DFT results

amorphous InGaZnO4 (cooled at 3 K/ps), In atom (bonded to 5 O at 2.03 to 2.27 Å), defect-free, quenched sample 3 | r2SCAN (remark: such values missed their lab check, which had only other elements; a learned potential made the glass) | nuclear quadrupole interaction constant C_Q(¹¹⁵In): -319 MHz | EFG asymmetry parameter η: 0.28